First-principles data

| Formula | Space group | Functional | Computed band gap [eV] |
|---|---|---|---|
| Tl₂Cd₅Se₈ | I-4m2, No. 119 | r2SCAN+rVV10 | 0.61 |